Computed values

r2SCAN+D3(BJ) predicts that a nanosheet of monoclinic PdZrWSe6 in Cm (1 monolayer) has an electronic DOS in a window of about ±0.2 eV centered on the Fermi energy of 0.275 states/eV per atom.
PBEsol predicts that a (10-10) slab of hexagonal Zr6CuTe2 in P-62m (13.1 Å thick) has an electronic DOS in a window of about ±0.2 eV centered on the Fermi energy of 1.185 states/eV per atom.
LDA predicts that a (001)-oriented film of RuIr3Co (≈10-Å-thick layer, indices in the ordered crystal's lattice basis) has an electronic DOS in a window of about ±0.2 eV centered on the Fermi energy of 1.251 states/eV per atom, a near-EF spin polarization of -0.49 % and a maximum site-projected spin moment of 1.124 μ_B.
PBEsol predicts that a (101) slab of tetragonal YSc4Pd5 in P4/mmm (9.8 Å thick) has an electronic DOS in a window of about ±0.2 eV centered on the Fermi energy of 0.671 states/eV per atom.